{"compound": "diamond cubic Si", "space_group": "Fd-3m", "system": "Pd on Si's site next to interstitial H, charge 0, spin 1/2, about C1 symmetry, nucleus: Si with 4 Si at 2.35 to 2.37 Å, 5.89 Å from the atom with the most spin", "method": "r2SCAN on HSE06 geometries", "atomic spin population (Voronoi partitioning) [electrons]": 0.027}
{"compound": "4H-SiC", "space_group": "P63mc", "system": "interstitial Si, 4H polytype, charge -1, spin 1/2, about C1 symmetry, nucleus: Si with 4 C at 1.82 to 1.91 Å and 1 Si at 2.48 Å, 2.48 Å from the atom with the most spin", "method": "r2SCAN on HSE06 geometries", "remark": "this charge is never the stable one", "atomic spin population (Voronoi partitioning) [electrons]": 0.035}
{"compound": "m-HfO2", "system": "Fe interstitial defect, charge +1, spin 3/2, about Ci symmetry, nucleus: Hf with 7 O at 2.08 to 2.26 Å and 1 Fe at 2.48 Å, 2.48 Å from the atom with the most spin, mean of 2 alike", "method": "DD-PBE0 on HSE06 geometries", "atomic spin population (Voronoi partitioning) [electrons]": -0.048}